hydroxylated α-Al2O3(0001) surface with 15.3 bridging OH groups per nm², O atom (in a molecule with no bond to the surface; bonded to C; accepting 2 H bonds from O) of intact adsorbed 2,2,6,6-tetramethyl-3,5-heptanedione (enol), surface coverage 0.73 nm⁻² by r2SCAN+rVV10 -> oxygen–carbon bond length 1.25 Å, shortest H···acceptor distance among hydrogen bonds accepted from O 1.62 Å, vertical offset Δz from the highest non-H atom of the pre-adsorption surface 2.5 Å
hydroxylated wurtzite-phase ZnO(10-10) carrying 3.0 terminal and 3.0 bridging OH with 3.0 co-adsorbed H2O per nm², O atom (in C5H7O2; bonded to C, and to Zn of the surface; one of 2 alike) of reacted acetylacetone (enol) (split into C5H7O2 (on Zn) and H (on O)), surface coverage 0.75 nm⁻² by r2SCAN+rVV10 (remark: other products may be lower) -> oxygen–carbon bond length 1.26 Å, O–Zn bond length to the surface 2.16 Å, vertical offset Δz from the highest non-H atom of the pre-adsorption surface 0.1 Å
SiO2(101) (α-cristobalite, single SiOH: 4.9 nm⁻²), O atom (in C6H13O3V; bonded to C and V; accepting an H bond from O) of the adsorbed product of the step O-VO(OiPr)2* + H → O-VO(OiPr)(OCMe2)* + H2 (earlier: VO(OiPr)3 binds at O-H and loses OiPr as iPrOH), surface coverage 0.61 nm⁻² by r2SCAN+rVV10 (remark: the product may have lower forms) -> oxygen–carbon bond length 1.43 Å, oxygen–vanadium bond length 1.85 Å, H···A contact length of the accepted hydrogen bond (D = O) 1.67 Å, vertical offset Δz from the highest non-H atom of the pre-adsorption surface 1.3 Å
a-HfO2 (6.7 OH/nm²), O atom (in C9H21O3Ti; bonded to C and Ti, and to Hf of the surface) of the adsorbed product of the step O-H* + Ti(OiPr)4 → O-Ti(OiPr)3* + iPrOH, surface coverage 0.84 nm⁻² by r2SCAN+rVV10 (remark: one small patch, and a learned potential made the glass; the product may have lower forms) -> oxygen–carbon bond length 1.44 Å, oxygen–titanium bond length 2.06 Å, O–Hf bond length to the surface 2.16 Å, vertical offset Δz from the highest non-H atom of the pre-adsorption surface -0.9 Å
GaN(0001) slab with a mixed top termination of 75% Ga–NH2 and 25% Ga–NH3, O atom (in C2H3O2, which has no bond to the surface; bonded to C; accepting 2 H bonds from N; one of 2 alike) of reacted acetic acid (split into C2H3O2 (with no bond to the surface) and H (on N)), surface coverage 0.95 nm⁻² by r2SCAN+rVV10 (remark: the slab has an unscreened polarization field; other products may be lower) -> oxygen–carbon bond length 1.25 Å, shortest H···acceptor distance among hydrogen bonds accepted from N 1.99 Å, vertical offset Δz from the highest non-H atom of the pre-adsorption surface 2.2 Å